DFT results

rhombohedral Rb3TiCl6 (rubidium titanium chloride) [No. 148]
functional: DFT (r2SCAN)
net spin moment: 0.10 μ_B/atom